With r²SCAN, we obtain for InAs (F-43m) (in tension along [100], other stresses relaxed) a separation of the indium–arsenic neighbours most extended by the load at 27.5% applied tensile strain of 2.806 angstrom, a separation of the indium–arsenic neighbours most extended by the load at 30% applied tensile strain of 2.823 angstrom, a separation of the indium–arsenic neighbours most extended by the load at 32.5% applied tensile strain of 2.840 angstrom, a separation of the indium–arsenic neighbours most extended by the load at 35% applied tensile strain of 2.856 angstrom and a separation of the indium–arsenic neighbours most extended by the load at 37.5% applied tensile strain of 2.861 angstrom.